Simulation summary

hexagonal Ru6MoSi6 (space group P6/mmm), keeping the Ni6MoSi6 lattice
functional: r2SCAN meta-GGA
N(E) within ~0.4 eV of E_F: 0.609 states/eV per atom

hexagonal ZrN (space group P6_3/mmc), initial structure: NiAs type
functional: LAK
N(E) within ~0.4 eV of E_F: 0.318 states/eV per atom

HfNbO4 (space group I41md)
functional: DFT (PBE)
N(E) within ~0.4 eV of E_F: 0.518 states/eV per atom

PtPb2 (space group P31m)
functional: r2SCAN+rVV10
N(E) within ~0.4 eV of E_F: 0.496 states/eV per atom

Ta2Nb3MoC6 (space group P3m1)
functional: DFT-LDA
N(E) within ~0.4 eV of E_F: 0.379 states/eV per atom

orthorhombic Mg14ZnGa (space group Amm2)
functional: revTPSS
N(E) within ~0.4 eV of E_F: 0.372 states/eV per atom

B2 MnNi
functional: PBE+rVV10L
remark: not the ground state
N(E) within ~0.4 eV of E_F: 0.844 states/eV per atom
highest spin magnetic moment among all atomic sites: 3.405 Bohr magnetons

Zr2Pb4C3Ge3 (space group P3m1)
functional: DFT (PBE)
N(E) within ~0.4 eV of E_F: 0.453 states/eV per atom